1. Ca2RuH6 (Fm-3m, #225): SevenNet-0 (machine-learned potential) average volume per atom 10.5 Å³ per atom
2. Y6In2CO (Fm-3m, #225), N dopant on an O site, 1 of 4 replaced: r2SCAN meta-GGA substitution energy 2.30 eV
3. ScMnGe (Pnma, #62): MACE-MPA-0 (machine-learned potential) (remark: not the ground state) formation energy per atom -0.58 eV atom⁻¹
4. In5GaP4Sb2 (C222, #21), neutral native P interstitial, 24-atom simulation cell, with respect to the elemental phases: MS1 (remark: doubtful: it includes the strain energy of another functional's geometry) defect formation enthalpy ΔHf 2.63 eV
5. Ti3FeRu5Si3 (Imm2, #44): GGA-PBEsol average volume per atom 12.8 Å³ per atom
6. Mg2HgS3 (Fdd2, #43): HSE06 hybrid DFT (remark: doubtful: it includes the strain energy of another functional's geometry) formation energy per atom -1.10 eV atom⁻¹
7. CeNiGa (P-62m, #189), neutral Ga vacancy defect, 27-atom simulation cell, with respect to the elemental phases: SOGGA (remark: doubtful: it includes the strain energy of another functional's geometry) defect formation enthalpy ΔHf 2.85 eV
8. LuScO2 (R-3m, #166), (11-20) slab, thickness t = 5.2 Å: DFT-LDA WF 3.13 eV
9. ScZrInGa (P4mm, #99), (110) slab, thickness t = 4.3 Å: r2SCAN meta-GGA (remark: doubtful) N(E) within ~0.2 eV of EF 1.272 states/eV per atom
10. TaW3S4Se4 (Cm, #8), As dopant on a Se site (site 4 of 4), 1 of 8 replaced: SCAN+rVV10 N(E) within ~0.4 eV of EF 0.266 states/eV per atom
11. Zr2TiNbN4 (P4mm), neutral Ti vacancy, 32-atom cell, from the pure elements: r²SCAN+SOC (remark: doubtful) defect formation enthalpy ΔHf 2.32 eV
12. ZrSn4S2Se8 (P1, #1), neutral Se vacancy defect (site 2 of 8), 30-atom simulation cell, with respect to the elemental phases: r²SCAN+D3(BJ)-ATM defect formation enthalpy ΔHf 1.27 eV
13. Co3NiSi8 (P4/mmm), Fe substituting for Co (site 1 of 2), 1 in 12: HSE06 hybrid DFT substitution energy 1.45 eV
14. Cr8N (P4_2/mnm, #136), (100) slab, thickness t = 12.4 Å: r2SCAN meta-GGA WF 4.86 eV
15. Ti3Mo2C5 (C2/m): DFT-LDA N(E) within ~0.4 eV of EF 0.386 states/eV per atom
16. BC8 Si, As at a substitutional site, 1 of 64 replaced: DFT-LDA calculated occupied-unoccupied gap 0.000 eV
17. CsRbTlSb (Imm2, #44), (010) slab, thickness t = 9.3 Å: HSEsol calculated Eg 0.26 eV
18. YZr2N3 (I4/mmm, #139), O dopant on a N site (next to 1 Y and 5 Zr), 1 of 15 replaced: r2SCAN meta-GGA (remark: doubtful) substitution energy -1.72 eV
19. ReFe (Pmma, #51): PET-OMat-S (machine-learned potential) average volume per atom 12.7 Å³ per atom
20. YSc3C2S2 (P3m1, #156), neutral antisite C on the S sublattice (next to 3 Sc and 3 Y), 32-atom simulation cell: r2SCAN meta-GGA mean outward displacement of first-shell atoms from the defect site -0.117 Å, displacement d_max of the most displaced host atom 0.138 Å
21. V3Cr5 (P4/mmm, #123), (110) slab, thickness t = 8.1 Å: HISS calculated Eg 0.00 eV
22. ordered Mg0.75Zn0.25InAsSe (R3m, #160): HSE06 hybrid DFT mixing enthalpy with respect to R3m ZnInAsSe and R3m MgInAsSe 2.041 meV per atom
23. ZrMoS4 (P-3m1, #164), N dopant on a S site (site 4 of 4), 1 of 32 replaced: HSE06 hybrid DFT (remark: doubtful: it includes the strain energy of another functional's geometry) substitution energy 2.54 eV
24. ScVSb, (001) film, about 13 Å thick (on the ordered crystal's own axes), with Hf for the outermost Sc: PBEsol+DMFT highest long-lived on-site d-electron moment in the paramagnetic (PM) phase 0.822 μ_B, largest equal-time local magnetic moment of any d shell 2.152 μ_B, quasiparticle mass enhancement 1.480